{"compound": "zinc-blende InP", "system": "Na on the In site, charge state -2", "method": "PBEsol", "remark": "its small supercell probably lowers the symmetry", "separation between the sodium atom and each of its 4 nearest phosphorus atoms [Å]": 2.62, "Na–P stretching force constant for the 4 nearest P neighbors [eV/Å²]": 3.4}
{"compound": "zinc-blende GaP", "space_group": "F-43m", "system": "Na on the Ga site, charge state -2", "method": "PBEsol", "remark": "its small supercell probably lowers the symmetry", "separation between the sodium atom and each of its 4 nearest phosphorus atoms [Å]": 2.53, "Na–P stretching force constant for the 4 nearest P neighbors [eV/Å²]": 4.6}